Task: estimate the r2SCAN result for O at the asymmetric 52.2° grain boundary (3 -4 0)/(2 -11 10) (Σ75) in fcc Ir (lowest arrangement found, 1.8 solute atoms per nm²) (remark: not checked against measurements; the solute changed the boundary's structure).
Answer: average E_seg per solute atom with respect to the preferred site in bulk Ir, negative if bound -2.11 eV